formula	space group	method	plasma energy [eV]	root mean square Fermi speed [×10⁶ m/s]	coupling weighted logarithmic mean phonon energy [meV]	coupling weighted root mean square phonon energy [meV]	lambda times mean square phonon energy [meV²]	phonon energy below which half of lambda lies [meV]
WAl12	#204	PBEsol with spin–orbit coupling	3.5	0.52	25	29	260	28